Calculated properties

crystal & symmetry & case & functional & result & measured \\
\hline
La$_{6}$ScTl & Fm$\bar{3}$m & - & anisotropic Eliashberg theory in PBEsol & anisotropic Eliashberg T$_{c}$ 3.7 K & - \\
AgAuMg$_{2}$ & Fm$\bar{3}$m & - & r2SCAN meta-GGA & calculated E$_{g}$ 0.00 eV & - \\
Y20Al19B18 & P321 & - & r2SCAN meta-GGA & density 4.28 g/cc; atomisation energy per atom 5.13 eV per atom; density of states at the Fermi energy 0.419 per eV per atom & - \\
Pd2BeZn & P4/mmm & - & DFT (PBEsol) & electrical resistivity at 300 K 4.8 μΩ cm & - \\
Cs2LiAlCl6 & Fm-3m & gap: HSE06, wavelength: 589, thickness: 500 & r²SCAN+rVV10 with independent particles and HSE06's gap & ion-clamped dielectric constant within the independent-particle approximation (IPA) 3.05 & - \\
HfLi$_{2}$Na$_{2}$Te$_{4}$ & C2/m & - & r2SCAN meta-GGA & formation energy -1.09 eV per atom & - \\
F$_{5}$LuMg & C2/c & - & HSE06, on the structure from r²SCAN, of the electrons alone, at long wavelengths & n (HSE06) 1.419; optical birefringence from the HSE06 hybrid functional 0.011 & - \\
Ge$_{2}$LaOsTc & I$\bar{4}$m2 & - & r²SCAN+rVV10 & atomic volume 18.9 Å³ per atom & - \\
LiNb(BO3)2 & R-3 & - & r2SCAN meta-GGA & density 3.67 g/cc; ΔE vs. competing phases 69 meV/atom; atomisation energy per atom 6.38 eV per atom & - \\
CsO$_{2}$Sc & Pna2$_{1}$ & - & r²SCAN+rVV10 & atomic volume 20.6 Å³ per atom & - \\
Ag$_{2}$MgZn & Fm$\bar{3}$m & - & r2SCAN meta-GGA & electrical resistivity due to phonon scattering at 300 K in the direction of highest conductivity, calculated with r²SCAN 4.79 μΩ cm; r2SCAN electrical resistivity anisotropy ratio (max/min) 1; Ziman resistivity ρ$_{e}$-ph at T = 77 K 0.97 μΩ cm; r2SCAN phonon-limited TCR at 300 K 0.35 % per K; τ$_{Drude}$ (300 K, r2SCAN) 12.8 fs; r2SCAN plasma frequency 8.94 eV & - \\
GeZr$_{3}$ & Cmcm & - & DFT (PBEsol) & net spin moment 0.00 μB per atom & - \\
C15 Os$_{2}$U & - & - & r2SCAN meta-GGA & net spin moment 0.67 μB per atom & - \\
Al$_{2}$F$_{12}$GaNa$_{3}$ & P1 & - & r²SCAN, of the electrons alone, at long wavelengths & index of refraction (n) 1.332; n$_{max}$ − n$_{min}$ 0.013 & - \\
Cd$_{2}$MgO$_{6}$Te & R3 & - & r2SCAN meta-GGA & optical dielectric constant calculated with r2SCAN 3.95 & - \\
klockmannite CuSe & P6$_{3}$/mmc & - & r2SCAN meta-GGA & formation energy -0.18 eV per atom & formation enthalpy -39.5 kJ/mol (298 K) \\